First-principles data

Compound; Symmetry; Case; Method; Remark; Result
intermetallic ScRh3; Pm-3m; (111)-oriented surface, 6.7 Å thick layer; HSE06; -; density of states within about 0.2 eV of the Fermi level 0.676 states/eV per atom
intermetallic Ag3Cu; R-3m; -; PET-OMat-S (machine-learned potential); -; volume 16.4 Å³/atom
intermetallic BaSrAu2Sn; C2; -; r2SCAN; -; calculated band gap 0.00 eV
Sr3SbBr3; Pm-3m; Sn atom occupying a Sb lattice site (SnSb), on 1 of 4 sublattice sites; PBEsol; doubtful: the moment doesn't fit the electron count, so bands are partly filled on this k-mesh; "net spin moment of the cell 0.775 μB; largest spin moment on one atom 0.181 μB"
copper indium aluminum oxide CuInAl4O8; F-43m; neutral F interstitial (F_i), periodic cell with 28 atoms; r2SCAN; -; "net spin moment of the cell 1 μB; largest spin moment on one atom 0.568 μB"
ordered Sr0.5Ca0.5AuSn; P-3m1; (11-20)-oriented surface, 9.6 Å thick layer; LDA; -; work function 4.08 eV
intermetallic Ca2TiIr3; P6_3/mmc; neutral Ca-on-Ir antisite defect (CaIr), 36-atom supercell, elemental reference states; HSE06; doubtful: it includes the strain energy of another functional's geometry; defect formation energy 2.73 eV
Nb2SC MAX phase; -; neutral He interstitial (He_i), periodic cell with 32 atoms; PBEsol; -; largest shift of a host atom 0.147 Å
MgCd3Zn2O6; Cm; Mn substituting for Zn (site 1 of 2), 1 in 4; N12; doubtful: the moment doesn't fit the electron count, so bands are partly filled on this k-mesh; "net spin moment of the cell 4.897 μB; largest spin moment on one atom 4.182 μB"
titanium vanadium molybdenum carbide Ti2VMoC4; R3m; Hf atom occupying a Ti lattice site (Hf_Ti) (site 1 of 2), on 1 of 8 sublattice sites; HSE06; doubtful: the cells may differ in a second way, such as a distortion that only some of them made, so their differences needn't come from the stated change; substitution energy 0.19 eV
Ta2NbMoC3; R3m; -; r²SCAN+rVV10; -; density of states within about 0.4 eV of the Fermi level 0.405 states/eV per atom
AuCu2Zn; Pmm2; (110) surface, 8.7 Å film; HSE12s; -; calculated band gap 0.00 eV
intermetallic Ta6Nb5; C2/m; -; PBEsol; -; calculated band gap 0.00 eV
intermetallic NbTa4Mo4; Imm2; -; SevenNet-l3i5 (machine-learned potential); -; "shear modulus (Hill average) 41.68 GPa; Young's modulus (Hill average) 117.5 GPa; highest zone-centre vibration of the computed cell 210.2 cm⁻¹; energy of mixing from NbMo8 and NbTa8 in the I4/mmm structure -114.2 meV/atom; Poisson's ratio (Hill average) 0.409; longitudinal speed of sound in a polycrystal 4.578 km/s"
intermetallic Mg4Sc5Ni; P4/mmm; (101)-oriented surface, 12.6 Å thick layer; r2SCAN; -; calculated band gap 0.00 eV
intermetallic CuSn2; Fm-3m; -; r2SCAN; -; volume 22.1 Å³/atom